Rb2Nd2NpS6 (C2/m) / r2SCAN+rVV10 / hole mass (along a): 3.5 m_e / hole mass (along b): 45 m_e
PbGa2O4 (Ama2) / r2SCAN / hole mass (along b): 1.2 m_e / hole mass (along c): 3.6 m_e / hole mass (along a): 20 m_e